DFT results

r2SCAN+rVV10 predicts that Ba2ZnSbAs (space group P21/m) has a heat capacity per unit mass at constant volume and 298 K of 0.226 J/g·K.
r2SCAN gives Ca3Cu2O4Cl2 (space group I4/mmm, No. 139) a heat capacity per unit mass at constant volume and 298 K of 0.618 J/g·K.
r2SCAN+rVV10 predicts that BaSiP2 (space group C2/c, No. 15) has a heat capacity per unit mass at constant volume and 298 K of 0.382 J/g·K.
r2SCAN predicts that Li2CuO2 (space group Immm) has a heat capacity per unit mass at constant volume and 298 K of 0.837 J/g·K.
r2SCAN predicts that Zr3Pd4Bi2Sb2 (space group I-42m, No. 121) has a heat capacity per unit mass at constant volume and 298 K of 0.193 J/g·K.
r2SCAN predicts that SrSnSiO5 (space group C2/c, No. 15) has a heat capacity per unit mass at constant volume and 298 K of 0.452 J/g·K.
r2SCAN+U gives Co4B6O13 (space group I-43m) a heat capacity per unit mass at constant volume and 298 K of 0.625 J/g·K.
r2SCAN gives Ba2CuO2F (space group R-3m) a heat capacity per unit mass at constant volume and 298 K of 0.342 J/g·K.
r2SCAN predicts that KGa3 (space group I-4m2) has a heat capacity per unit mass at constant volume and 298 K of 0.386 J/g·K.
r2SCAN+rVV10 gives BaLa2Se4 (space group Pnma, No. 62) a heat capacity per unit mass at constant volume and 298 K of 0.232 J/g·K.
r2SCAN predicts that Cu3PO4 (space group P-3m1, No. 164) has a heat capacity per unit mass at constant volume and 298 K of 0.526 J/g·K.
r2SCAN predicts that Sr4PdO6 (space group R-3c, No. 167) has a heat capacity per unit mass at constant volume and 298 K of 0.417 J/g·K.
r2SCAN+rVV10 gives RbNaS (space group P4/nmm, No. 129) a heat capacity per unit mass at constant volume and 298 K of 0.509 J/g·K.
r2SCAN+rVV10 gives K3GdAs2S8 (space group C2/c, No. 15) a heat capacity per unit mass at constant volume and 298 K of 0.468 J/g·K.
r2SCAN+rVV10 predicts that Tl2Sr3I8 (space group C2/m, No. 12) has a heat capacity per unit mass at constant volume and 298 K of 0.190 J/g·K.
r2SCAN+rVV10 predicts that Mg(XeF2)2(AsF6)2 (space group Pbam, No. 55) has a heat capacity per unit mass at constant volume and 298 K of 0.563 J/g·K.
r2SCAN predicts that K6Pb2O5 (space group P-1) has a heat capacity per unit mass at constant volume and 298 K of 0.405 J/g·K.
r2SCAN gives Li3P7 (space group P212121) a heat capacity per unit mass at constant volume and 298 K of 0.886 J/g·K.
r2SCAN gives CaCN2 (space group R-3m, No. 166) a heat capacity per unit mass at constant volume and 298 K of 0.843 J/g·K.
r2SCAN+U gives W(PO4)F (space group C2/c, No. 15) a heat capacity per unit mass at constant volume and 298 K of 0.395 J/g·K.
r2SCAN+U predicts that FeGe(BO3)2 (space group P-1, No. 2) has a heat capacity per unit mass at constant volume and 298 K of 0.612 J/g·K.
r2SCAN+rVV10 predicts that YBiSe3 (space group R3m, No. 160) has a heat capacity per unit mass at constant volume and 298 K of 0.225 J/g·K.
r2SCAN predicts that NaEr(PO4)F (space group C2/m, No. 12) has a heat capacity per unit mass at constant volume and 298 K of 0.476 J/g·K.
r2SCAN+U gives ZnCrP2O7 (space group P-1, No. 2) a heat capacity per unit mass at constant volume and 298 K of 0.621 J/g·K.